| formula | system | theory | remark | shortest distance from the molecule's H to an inhibitor's Cl [Å] | height of the precursor's Ru above the undisturbed layer's top heavy atom [Å] | net Bader charge of the adsorbed molecule [e] |
|---|---|---|---|---|---|---|
| bare TiN(100) surface | bis(ethylcyclopentadienyl)ruthenium adsorbed on a full inhibitor layer of chlorotrimethylsilane (bound by SiMe3Cl → SiC3H9* + Cl*; 2.2 per nm²), lateral cell area: 1.78 nm² | r2SCAN+rVV10 | - | 2.75 | 2.4 | 0.02 |
| non-crystalline Si<sub>3</sub>N<sub>4</sub> with 4.3 surface NH<sub>2</sub> and 4.3 surface NH per square nanometer | bis(ethylcyclopentadienyl)ruthenium adsorbed on a full inhibitor layer of trichloro(propyl)silane (bound by Si(nPr)Cl3 + H* → SiC3H7Cl2* + HCl; 2.6 per nm²), less one molecule per cell,, lateral cell area: 1.16 nm² | r2SCAN+rVV10 | one patch of a glass that a learned potential made; the slab has a lower form | 2.81 | 1.5 | 0.00 |